Computed values

| Formula | Space group | System | experiment | Theory | Remark | Result |
|---|---|---|---|---|---|---|
| SnCdSe2 | P4/mmm | - | - | rVV10 | - | lowest zone-center optical phonon frequency (negative if imaginary) 39.97 cm⁻¹ |
| ilmenite-type zinc metasilicate | R-3 | at 10 GPa | - | r²SCAN | - | relative volume change -4.146 % |
| AgBS2 | I-42d | - | - | AM05 | - | electron effective mass 0.37 mₑ |
| AgPt3 | Pmmm | - | - | r²SCAN | - | polycrystalline transverse sound velocity 1.665 km/s; Debye temperature (elastic) 223.7 K |
| WN | Fm-3m | - | a = 4.12 Å (cubic, powder X-ray diffraction); WN (phase not stated): density = 15940 kg/m³ | GGA-PBEsol | - | mass density 16.34 g/cc; average distance from each atom to its closest neighbor 2.158 Å; a-axis lattice constant 4.317 Å; minimum nearest-neighbour distance for W 2.158 Å |
| AlCsSeS | Ama2 | +1% uniaxial strain along [001] | - | TM | - | E_strain 0.092 meV per atom; axial stress under uniaxial loading (tensile positive) 0.103 GPa |
| barium triselenide | P-421m | +3.6% uniaxial strain along [100] | - | GGA-PBEsol | without LO-TO splitting | highest-frequency Γ mode without LO–TO splitting 242 cm⁻¹ |
| V2ZrSrO8 | P-3m1 | - | - | GGA-PBEsol | - | average volume per atom 15.5 A^3/atom |